Calculated properties

SCAN+rVV10 run on ordered Cu2SnTe2.5S0.5 (Cm, monoclinic) (remark: doubtful: it includes the strain energy of another functional's geometry) finished: energy of formation = -0.06 eV per atom
GGA-PBEsol run on Fe1 O3 Y1 (Imma, orthorhombic) (remark: doubtful) finished: energy of formation = -2.47 eV per atom
GGA-PBEsol run on CsK2Cl3 (P-3m1) finished: energy of formation = -2.00 eV per atom
HSE06 run on Ca5S4Se (C2/m) finished: energy of formation = -2.28 eV per atom
r²SCAN run on Br6 Pd1 Sr1 (R-3, rhombohedral) finished: energy of formation = -1.16 eV per atom
PBEsol+D3(BJ) run on Ca2 Ge1 Sb2 (Cmc21, orthorhombic) (remark: doubtful: it includes the strain energy of another functional's geometry) finished: energy of formation = -0.71 eV per atom
LDA run on ordered Mg0.2Cd0.8S0.4Se0.6 (R3m, rhombohedral) (remark: doubtful: it includes the strain energy of another functional's geometry) finished: energy of formation = -0.73 eV per atom
RPA@r2SCAN run on Mg1 O4 (P2/m, monoclinic) (remark: doubtful: a missing or small moment may come from starting with too little spin, or none) finished: energy of formation = -0.80 eV per atom
HSE06 run on As1 In2 Sn1 (P63/mmc, hexagonal) finished: energy of formation = 0.00 eV per atom
SevenNet-l3i5 (machine-learned potential) run on Ca1 O3 Zn2 (Immm, orthorhombic) finished: energy of formation = -1.82 eV per atom
GGA-PBEsol run on Fe1 In3 Ir4 (P4/mmm, tetragonal) finished: energy of formation = 0.02 eV per atom
SevenNet-0 (machine-learned potential) run on Co2Si (P63/mmc) finished: energy of formation = -0.42 eV per atom [experimental value: Co2Si (Pnma): formation enthalpy -115 kJ/mol, or -0.399 eV/atom (298 K)]
GGA-PBEsol run on Ca1 Fe1 Li1 O3 (C2, monoclinic) (remark: doubtful: it relaxed to a cell whose proportions differ from the given one's by over 8%) finished: energy of formation = -2.03 eV per atom
r²SCAN run on Ga2 Mg1 N4 Sn1 (Pmm2, orthorhombic) (remark: doubtful: two programs disagree under PBEsol) finished: energy of formation = -0.33 eV per atom
GGA-PBEsol run on MgAuAs (P63/mmc) finished: energy of formation = -0.25 eV per atom
r²SCAN run on I3 Pu1, 2D sheet finished: energy of formation = -1.63 eV per atom